* orthorhombic MnCoB (Fmmm, #69): DFT (r2SCAN) rigidity modulus 143 GPa, Young modulus 346 GPa
* (105)-oriented tetragonal LaRhAs surface (I4_1md, #109): DFT (r2SCAN) surface energy 1.2 J m⁻²
* Hf2TiN (P63/mmc), (10-10) surface: DFT (r2SCAN) work function φ 3.8 eV
* CuAlGeTe4 (I-4): r2SCAN+rVV10 E_form -0.3 eV atom⁻¹
* monoclinic La8Ga2Ti2O19 (Pm, #6): DFT (r2SCAN) E_form -3.4 eV atom⁻¹
* L12 ScPd3 (Pm-3m), (110) surface: DFT (r2SCAN) work function φ 4.2 eV
* cubic Fe7InN2 (Fm-3m, #225): DFT (r2SCAN) largest atomic magnetic moment 3.21 Bohr magnetons, spontaneous magnetization 1.80 T, magnitude of the spin polarization at the Fermi level 79 %, energetic preference for ferromagnetism over the lowest-lying alternative ordering 50 meV per magnetic atom
* rhombohedral Sc2CS (R-3m, #166): DFT (r2SCAN) computed band gap 0.0 eV
* scheelite-type NaReO4: DFT (r2SCAN) E_form -2.0 eV atom⁻¹; vs lab value: formation enthalpy = -249.4 kcal/mol (298 K)
* (112)-oriented orthorhombic Hf4Re3Al surface (Pmmm, #47): DFT (r2SCAN) surface energy 2.5 J m⁻²
* triclinic CaMg7V8O16 (P-1, #2): a learned potential, harmonic, on a structure that the potential relaxed and DFT didn't wavenumber of the lowest-lying q = 0 optical phonon computed with an ML potential (negative for an unstable mode) 167 cm-1, ML-potential frequency of the top Gamma-point phonon excluding the LO shift 597 cm-1, lowest cell-doubling zone-boundary phonon frequency (MLIP, imaginary modes shown as negative) 104 cm-1, frequency of the most unstable phonon mode with a machine-learned interatomic potential (negative, or 0 if all modes are stable) 0 cm-1, maximum phonon frequency (machine-learning potential) 625 cm-1, mean phonon frequency ⟨ω⟩ (MLIP) 368 cm-1
* hexagonal LuInO3 (P6_3cm, #185), V_Lu[0]: DFT (r2SCAN) net magnetic moment of the vacancy supercell relative to the pristine supercell 1 Bohr magnetons